Calculated properties

r2SCAN run on trigonal SrIrTcO₆ (P3̄1c) finished: density = 6.29 g/cm³, energy above competing phases = 109 meV/atom, cohesive energy = 5.30 eV/atom, states at Fermi level = 0.12 per eV per atom